Calculated properties

- gaseous LuOF⁻, doublet, anion of: fluorooxolutetium: ωB97X-D3(BJ) interatomic distance d(Lu-O) 1.848 Å, interatomic distance d(Lu-F) 2.051 Å, fluorine–lutetium–oxygen angle 116 °
- gaseous LuO, name: lutetium monoxide: ωB97X-D3(BJ) interatomic distance d(Lu-O) 1.778 Å